DFT results

Ag3AlGa2O6 (C2/m) / LDA (remark: doubtful: it includes the strain energy of another functional's geometry) / E_f: -1.66 eV atom⁻¹